Within HISS, the (10-10) surface plane of LaAgAl4Ge2 [No. 166] (3.7 Å film) is found to have a density of states within about 0.2 eV of the Fermi energy of 0.462 states/eV per atom. Within optPBE-vdW, the (0001) surface of InSn3 [P63/mmc] (8.2 Å film) (remark: doubtful) is found to have a density of states within about 0.2 eV of the Fermi energy of 0.754 states/eV per atom. The (10-10) surface plane of Fe2Co3Ge [No. 164] (10.3 Å film) was studied in DFT (PBEsol), where its density of states within about 0.2 eV of the Fermi energy equals 0.679 states/eV per atom, its spin polarization near the Fermi level equals -33.23 % and its maximum local spin moment equals 2.954 μB. A (11-20) film of HfZrBiSb (about 10 Å thick, with Pb for the outermost Bi) was studied in optB88-vdW, where its density of states within about 0.2 eV of the Fermi energy equals 0.709 states/eV per atom. VPd7 [No. 139] was studied in r2SCAN meta-GGA, where its density of states within about 0.2 eV of the Fermi energy equals 0.856 states/eV per atom. Within rev-vdW-DF2, the (010) surface of CaPtSi [Pnma] (4.3 Å film) is found to have a density of states within about 0.2 eV of the Fermi energy of 0.632 states/eV per atom. The (101) surface of Sc3Pt2In [P4/mmm] (9.4 Å film) was studied in r2SCAN+SOC, where its density of states within about 0.2 eV of the Fermi energy equals 0.632 states/eV per atom. A (110) film of Sc2Au3Ag (about 12 Å thick) was studied in HSE06 hybrid DFT, where its density of states within about 0.2 eV of the Fermi energy equals 0.449 states/eV per atom. Within HSE06 hybrid DFT, the (100) surface plane of Fe2MnGeN [No. 140] (7.7 Å film) (remark: not the ground state) is found to have a density of states within about 0.2 eV of the Fermi energy of 0.260 states/eV per atom, a spin polarization near the Fermi level of -2.03 % and a maximum local spin moment of 3.215 μB. HfTi2C2N [I4mm] was studied in DFT-LDA, where its density of states within about 0.2 eV of the Fermi energy equals 0.270 states/eV per atom. RhNiCu2 [No. 12] was studied in HSE06 hybrid DFT, where its density of states within about 0.2 eV of the Fermi energy equals 0.586 states/eV per atom and its mean carrier speed at the Fermi energy equals 4.679 10⁵ m/s. YScCu2Ga2 [P-3m1] was studied in DFT (PBEsol), where its density of states within about 0.2 eV of the Fermi energy equals 0.492 states/eV per atom, its Hill shear modulus equals 61.29 GPa, its VRH Young's modulus equals 152.1 GPa, its single-crystal elastic constant C11 equals 212.2 GPa, its single-crystal elastic constant C12 equals 67.84 GPa and its single-crystal elastic constant C13 equals 48.74 GPa. Within rVV10, the (010) surface of PuNiC2 [Amm2] (6.8 Å film) is found to have a density of states within about 0.2 eV of the Fermi energy of 1.540 states/eV per atom, a spin polarization near the Fermi level of 72.57 % and a maximum local spin moment of 4.849 μB. Within DFT (PBEsol), the (110) surface of Mg4GaSn5 [P4/mmm] (9.4 Å film) (remark: doubtful) is found to have a density of states within about 0.2 eV of the Fermi energy of 0.344 states/eV per atom. Within BLYP, the (110) surface plane of La2O [No. 123] (5.1 Å film) is found to have a density of states within about 0.2 eV of the Fermi energy of 0.870 states/eV per atom. Within optPBE-vdW, a (10-11) film of AgCu2Sn4 (about 7 Å thick (on the ordered crystal's own axes), with Bi for the outermost Sn) is found to have a density of states within about 0.2 eV of the Fermi energy of 0.346 states/eV per atom.